At the anisotropic Eliashberg theory in PBEsol level, LaNiPb (I41md) shows a superconducting temperature by anisotropic Eliashberg theory of 2.4 K.
According to anisotropic Eliashberg theory in PBEsol, C2OTi6 (P-31m, No. 162) has a superconducting temperature by anisotropic Eliashberg theory of 5.2 K.
At the anisotropic Eliashberg theory in PBEsol level, NaPdAg6 (Fm-3m) shows a superconducting temperature by anisotropic Eliashberg theory of 0.0 K.
According to anisotropic Eliashberg theory in PBEsol, CoLiNbSe4 (R3m, No. 160) has a superconducting temperature by anisotropic Eliashberg theory of 8.4 K.
According to anisotropic Eliashberg theory in PBEsol, ThTc2 (P63/mmc) has a superconducting temperature by anisotropic Eliashberg theory of 2.5 K. Measurements on it find a superconducting temperature of 5.3 K (C-14).
At the anisotropic Eliashberg theory in PBEsol level, InS2Ta (P-6m2, No. 187) shows a superconducting temperature by anisotropic Eliashberg theory of 0.8 K.
According to anisotropic Eliashberg theory in PBEsol, Ag2Na (Fd-3m, No. 227) has a superconducting temperature by anisotropic Eliashberg theory of 0.0 K.
According to anisotropic Eliashberg theory in PBEsol, AlC2Mo2Sc MAX phase has a superconducting temperature by anisotropic Eliashberg theory of 0.6 K.
At the anisotropic Eliashberg theory in PBEsol level, CaHSn (P4/nmm, No. 129) shows a superconducting temperature by anisotropic Eliashberg theory of 0.6 K.
At the anisotropic Eliashberg theory in PBEsol level, H5Y2 (P4/mmm, No. 123) shows a superconducting temperature by anisotropic Eliashberg theory of 0.5 K.
At the anisotropic Eliashberg theory in PBEsol level, IrO2 (iridium(IV) oxide) (P4_2/mnm, No. 136) shows a superconducting temperature by anisotropic Eliashberg theory of 0.0 K.
According to anisotropic Eliashberg theory in PBEsol, HfLuPb (P4/nmm, No. 129) has a superconducting temperature by anisotropic Eliashberg theory of 0.0 K.